Calculated properties

[PBE+D3(BJ)] trigonal GeS2Se6Sn3 in P-3m1, (0001)-plane biaxial strain: +1.6%, cell clamped out of plane (remark: doubtful: the gap is so narrow that the bands may be crossed or inverted): computed minimum direct band gap = 0.490 eV
[LDA] rhombohedral strontium titanate (SrTiO3) in R3m: computed minimum direct band gap = 2.278 eV [experiment: SrTiO3 (cubic perovskite, Pm-3m): smallest direct gap 3.75 eV]
[PW91] hexagonal AlGaIn2O6 in P-6m2, (0001) plane strained biaxially by +3.6%: computed minimum direct band gap = 1.957 eV
[HSE06] SnSe2, sheet: computed minimum direct band gap = 1.758 eV